First-principles data

the cubic AuBiAs(001) surface in P2₁3, cubic (9.8 Å thick layer) was studied in GGA-PBEsol, where its density of states within about 0.2 eV of the Fermi level equals 0.330 states/eV per atom.
Within r2SCAN meta-GGA, the (010) surface of Zr5NbC6 in C2/m (14.7 Å film) is found to have a density of states within about 0.2 eV of the Fermi level of 0.254 states/eV per atom.
The (110) surface of Y3AgCu2 in P4/mmm (4.9 Å film) was studied in GGA-PBEsol, where its density of states within about 0.2 eV of the Fermi level equals 1.111 states/eV per atom.
Within MGGAC, the (0001) surface of IrPd3As8 in R-3 (10.4 Å film) is found to have a density of states within about 0.2 eV of the Fermi level of 0.458 states/eV per atom.
the orthorhombic CaPtAl(010) surface in Pbcm, orthorhombic (7.5 Å thick layer) was studied in rev-vdW-DF2 (remark: doubtful), where its density of states within about 0.2 eV of the Fermi level equals 0.451 states/eV per atom.
Within HSE06 hybrid DFT, the NiAs-type AlP(10-10) surface (12.4 Å thick layer) is found to have a density of states within about 0.2 eV of the Fermi level of 0.079 states/eV per atom.
A (10-10) slab of MgPd₃Cu₂ (thickness ≈ 7 Å, indexed as {211} in the underlying cubic cell) was studied in r2SCAN meta-GGA, where its density of states within about 0.2 eV of the Fermi level equals 0.277 states/eV per atom.
Within r2SCAN meta-GGA, orthorhombic BaIrAs₂ in Cmcm, orthorhombic is found to have a density of states within about 0.2 eV of the Fermi level of 0.367 states/eV per atom.
tetragonal YFeCrSi₂ in I-4m2, tetragonal was studied in GGA-PBEsol, where its density of states within about 0.2 eV of the Fermi level equals 0.737 states/eV per atom, its spin polarisation near the Fermi level equals -6.97 %, its largest spin moment on one atom equals 1.545 μB, its shear modulus (Hill average) equals 68.91 GPa, its Young's modulus (Hill average) equals 177.9 GPa and its elastic constant C11 equals 197.2 GPa.
trigonal Y₃PtZn₂ in P-3m1, trigonal was studied in MS-B86bl, where its density of states within about 0.2 eV of the Fermi level equals 0.584 states/eV per atom.
the tetragonal ordered Hf₀.₂Zr₀.₈Zn(110) surface in P4/mmm, tetragonal (7.0 Å thick layer) was studied in SOGGA, where its density of states within about 0.2 eV of the Fermi level equals 1.046 states/eV per atom.
Within GGA-PBEsol, the cubic TaNbMoMn(110) surface in F-43m, cubic (6.6 Å thick layer) is found to have a density of states within about 0.2 eV of the Fermi level of 1.102 states/eV per atom, a spin polarisation near the Fermi level of -6.64 % and a largest spin moment on one atom of 2.241 μB.
Within r2SCAN meta-GGA, ZrV4Ru5 in P4/mmm is found to have a density of states within about 0.2 eV of the Fermi level of 1.040 states/eV per atom.
Within SCAN+rVV10, the rhombohedral Ag₄Al₃(11-20) surface in R-3m, rhombohedral (7.2 Å thick layer) is found to have a density of states within about 0.2 eV of the Fermi level of 0.317 states/eV per atom.
Within GGA-PBEsol, the (111) surface of Ni2Si in Fm-3m (12.1 Å film) is found to have a density of states within about 0.2 eV of the Fermi level of 0.474 states/eV per atom.
the B2 LaAg(110) surface (13.3 Å thick layer) was studied in WC, where its density of states within about 0.2 eV of the Fermi level equals 1.194 states/eV per atom.
Within HISS, the (100) surface of YPd2Ga in Pnma (10.9 Å film) is found to have a density of states within about 0.2 eV of the Fermi level of 0.468 states/eV per atom.
Within MS-PBEl, CuAl4 in R-3m is found to have a density of states within about 0.2 eV of the Fermi level of 0.358 states/eV per atom.
A (100) film of V5Mo2 (about 9 Å thick ({332} on the underlying cubic axes), with Ta for the outermost V) was studied in HISS, where its density of states within about 0.2 eV of the Fermi level equals 0.561 states/eV per atom.
Within GGA-PBEsol, tetragonal V₄Pt₅Au in P4/mmm, tetragonal is found to have a density of states within about 0.2 eV of the Fermi level of 0.685 states/eV per atom.
Within BLYP, HfTiC2 in Pmmn is found to have a density of states within about 0.2 eV of the Fermi level of 0.144 states/eV per atom.
the monoclinic Mn₂VS₄(001) surface in C2/m, monoclinic (10.4 Å thick layer) was studied in HSE06 hybrid DFT, where its density of states within about 0.2 eV of the Fermi level equals 0.212 states/eV per atom, its spin polarisation near the Fermi level equals 100 % and its largest spin moment on one atom equals 4.322 μB.
the tetragonal Ti₄IrAu(110) surface in P4/mmm, tetragonal (6.4 Å thick layer) was studied in GGA-PBEsol, where its density of states within about 0.2 eV of the Fermi level equals 1.492 states/eV per atom.
the tetragonal Ti₅Se₄(101) surface in I4/m, tetragonal (9.7 Å thick layer) was studied in GGA-PBEsol, where its density of states within about 0.2 eV of the Fermi level equals 0.948 states/eV per atom.
the cubic ScHfIrPd(110) surface in F-43m, cubic (9.2 Å thick layer) was studied in r2SCAN+SOC (remark: doubtful), where its density of states within about 0.2 eV of the Fermi level equals 0.551 states/eV per atom.
the hexagonal HfGe₂(0001) surface in P6₂22, hexagonal (21.0 Å thick layer) was studied in r2SCAN meta-GGA, where its density of states within about 0.2 eV of the Fermi level equals 0.417 states/eV per atom.
Within WC, a (110) slab of FeSi₂ (thickness ≈ 8 Å) is found to have a density of states within about 0.2 eV of the Fermi level of 0.706 states/eV per atom.
the orthorhombic MoCr(010) surface in Cmmm, orthorhombic (6.4 Å thick layer) was studied in DFT-LDA, where its density of states within about 0.2 eV of the Fermi level equals 1.204 states/eV per atom, its largest spin moment on one atom equals 0.000 μB and its spin polarisation near the Fermi level equals 1.28 %.
Within DFT-LDA, the tetragonal CaRuP(100) surface in P4/nmm, tetragonal (12.1 Å thick layer) is found to have a density of states within about 0.2 eV of the Fermi level of 0.707 states/eV per atom.
the tetragonal LaNi₄Ge₂(101) surface in I4/mcm, tetragonal (13.1 Å thick layer) was studied in r2SCAN meta-GGA, where its density of states within about 0.2 eV of the Fermi level equals 0.667 states/eV per atom.
the orthorhombic Ta₁₁W(010) surface in Cmmm, orthorhombic (6.9 Å thick layer) was studied in HISS, where its density of states within about 0.2 eV of the Fermi level equals 0.971 states/eV per atom.
Within GGA-PBEsol, the monoclinic TiCoNi₄Al₄(010) surface in Cm, monoclinic (4.1 Å thick layer) is found to have a density of states within about 0.2 eV of the Fermi level of 0.740 states/eV per atom.